DFT results

Formula & Space group & Case & Functional & Remark & Electron effective mass m* [mₑ] \\
\hline
Zr2SiN4 & Pm & - & GGA-PBE & - & 0.93 \\
rutile GeO2 & P42/mnm & at 12 GPa & r²SCAN & - & 0.28 \\
Sn2Ge2SeTe3 & Pm, monoclinic & - & r²SCAN+rVV10 & - & 0.20 \\
Ca2TiSnO6 & Pmm2 & - & GGA-PBE & - & 1.76 \\
cubic perovskite cesium germanium bromide & - & - & SCAN & - & 0.11 \\
LaSb2FeO6 & R3 & - & GGA-PBEsol & doubtful & 6.67 \\
In5Ga3Se5S3 & Pm & +1% biaxial strain in the (001) plane & PBE+D3 & doubtful: the gap is so narrow that the bands may be inverted & 0.07 \\
Ca3AsSb & Pmm2, orthorhombic & (001) in-plane biaxial strain of +2%, no out-of-plane cell relaxation & RPBE & doubtful & 0.31 \\
lanthanum yttrium aluminum oxide (LaYAl2O6) & P-3m1, trigonal & - & r²SCAN & - & 0.41 \\
cubic CsSnCl3 & Pm-3m & - & RPBE & - & 0.25 \\
Ba2ZrTiO6 & Fm-3m & +3% uniaxial strain along [001], other dimensions held & DFT-LDA & - & 0.59 \\
potassium tin selenide (K2Sn2Se5) & C2/c, monoclinic & at p = 1.5 GPa & GGA-PBEsol & - & 0.49 \\